We ran r2SCAN on barium on the aluminum site (Ba_Al) in aluminum arsenide and found that its shortest Ba–As bond length, q = +1 is 2.94 Å, its Ba displacement from the ideal lattice site, charge state +1 is 1.11 Å, its shortest Ba–As bond length, q = 0 is 2.90 Å, its Ba displacement from the ideal lattice site, charge state 0 is 0.97 Å, its shortest Ba–As bond length, q = -1 is 2.93 Å and its Ba displacement from the ideal lattice site, charge state -1 is 0.81 Å.